First-principles data

We ran r2SCAN-D4/SMD//B3LYP-D4 on the aqueous oxidation of the Si-Si bond of SiH2(OH)-SiH3 (a cluster model of silicon) by peracetic acid with HF (3 further explicit waters, etchant at 1 mol/L, its parts already together, multistep oxidation) (remark: this method missed its lab check; the change with temperature is unreliable) and found that its log10 of the Eyring rate per bond in s⁻¹ (80 °C, 1 mol/L of preassociated etchant) is 3.0.
We ran PBE0-D3(BJ)/SMD//B3LYP-D4 on the aqueous cleavage of the Si-Si bond of SiH2(SiH3)-SiH3 (a cluster model of silicon) by F⁻ (no further explicit waters, etchant at 1 mol/L, associative path) (remark: this method missed its lab check; the change with temperature is unreliable; rough, as its top isn't a saddle; with so few waters the barrier may be far off) and found that its log10 of the Eyring rate per bond in s⁻¹ (80 °C, 1 mol/L of etchant) is 3.7.
When Si-Ge bond oxidation in an aqueous medium with H<sub>2</sub>O<sub>2</sub> as the oxidizing agent (SiGe represented by a Si(GeH<sub>3</sub>)(OH)F-GeH<sub>3</sub> cluster) (3 additional explicit water molecules, 1 M etchant, stepwise oxidation) is calculated with ωB97M-V/C-PCM//B3LYP-D4 (remark: this method missed its lab check; the change with temperature is unreliable; ωB97M-V's barriers for Ge and SiGe are far above those from measured etch rates), the log10 of the Eyring rate per bond in s⁻¹ (80 °C, 1 mol/L of etchant) is -1.2.
When the aqueous oxidation of the Si-Si bond of SiH2(SiH3)-SiH3 (a cluster model of silicon) by H2SO5 (3 further explicit waters, etchant at 1 mol/L, its parts already together, one-step oxidation) is calculated with PBE0-D3(BJ)/SMD//B3LYP-D4 (remark: this method missed its lab check; the change with temperature is unreliable; another saddle is lower in this method), the log10 of the Eyring rate per bond in s⁻¹ (80 °C, 1 mol/L of preassociated etchant) is -6.0 and the log10 of the Eyring rate per bond in s⁻¹ (130 °C, 1 mol/L of preassociated etchant) is -4.8.